Calculated properties

Q: What does rev-vdW-DF2 give for the band of the B-O stretch of O bonded to B and Hf (mixed with the B-O stretch of O bonded to B and Si; one mode per cell) at the reacting site after the step B-O-H* + Hf(NMe2)4 → B-O-Hf(NMe2)3* + HNMe2 (earlier: BCl3 binds at O-H and loses Cl as HCl, then H2O replaces the grafted group's Cl with OH, releasing HCl (twice)) on (101)-oriented alpha-cristobalite SiO2 with 4.9 Q3 Si-OH surface sites per nm² (1.6 nm² cell) (remark: such values missed their lab check in r2SCAN+rVV10; the product may have lower forms)?
A: The harmonic vibrational wavenumber ν̃ is 1345 cm⁻¹.